Computed values

cubic Ca₃Pb (Pm3̄m), -2% equibiaxial strain in (110) / WC (remark: doubtful: the average over energy may be far from the value at the Fermi level itself, and can even change the other way) / density of states within about 0.2 eV of the Fermi energy 0.595 states/eV per atom / average band velocity magnitude at EF 1.861 10⁵ m/s
tetragonal AgI (P4/nmm), +3% biaxial strain in the (001) plane / GW (G₀W₀@PBE) / theoretical bandgap energy 2.16 eV [lab value: unstrained AgI (phase not stated): band gap = 2.8 eV (298 K)]
monoclinic TiTaMo₄ (P2/m) / DFT-r2SCAN / volume 16.1 Å³/atom
monoclinic SnSi₃C₂Ge₂ (Pm), [001]–[010] shear strain: +3% / DFT-PBE / density of states within about 0.2 eV of the Fermi energy 0.258 states/eV per atom / elastic strain energy 1.728 meV atom⁻¹ / shear stress 1.176 GPa
hexagonal B₂NAs (P6̄m2) / rev-vdW-DF2 / density ρ 3.418 g cm⁻³ / average distance from each atom to its closest neighbor 1.764 Å / a-axis length 3.055 Å / average nearest-neighbor distance at the 3-coordinate As site 1.764 Å
orthorhombic ordered GeS₀.₄Se₀.₆ (Immm), P = 0.5 GPa / DFT-r2SCAN / theoretical bandgap energy 0.00 eV
monoclinic Ag₃Cu₃In₂ (Pm) / DFT-PBE (remark: doubtful: it includes the strain energy of another functional's geometry) / formation energy 0.08 eV/atom
orthorhombic perovskite KNbO₃, [001]–[010] shear strain: +1.5% / DFT-PBE / theoretical bandgap energy 2.14 eV
ZrSnSe₄, 2D sheet / DFT-PBEsol / E_vac − EF 5.84 eV
c-Si / PET-OMAD-S (machine-learned potential) / polycrystalline shear wave velocity 4.671 km/s / ΘD (elastic) 568.8 K [lab value: transverse speed of sound = 5.34 km/s, Debye temperature = 647 K]
orthorhombic CoWP (Pnma), +3% equibiaxial strain in (001) / DFT-PBE / density of states within about 0.4 eV of the Fermi energy 0.613 states/eV per atom / elastic strain energy 28.22 meV atom⁻¹ / mean in-plane normal stress in the tension-positive convention 11.97 GPa
In8SeSTe6 (Cmm2), +1% uniaxial strain along [001] / PET-MAD-S 1.6 (machine-learned potential) / elastic strain energy 0.289 meV atom⁻¹ / axial stress under uniaxial loading (tensile positive) 0.277 GPa
rock-salt PbSe, -1.6% equibiaxial strain in (001) / PET-OMat-S (machine-learned potential) / lowest zone-center optical phonon frequency (negative if imaginary) 22.66 1/cm
orthorhombic HfRu₂IrO₈ (Pmmm) / DFT-PBEsol (remark: doubtful: it includes the strain energy of another functional's geometry) / formation energy -1.56 eV/atom
triclinic In₂Ga₄ScAlSe₁₂ (P1), -0.75% equibiaxial strain in (010) / DFT-PBEsol / a-axis length 7.728 Å / b-axis lattice constant 8.547 Å / unit cell dimension c 8.428 Å / density ρ 5.414 g cm⁻³ / average distance from each atom to its closest neighbor 2.496 Å / minimum distance from Ga to its nearest neighbors 2.419 Å
Nb₇Co₆ mu phase / MACE-MPA-0 (machine-learned potential) / formation energy -0.19 eV/atom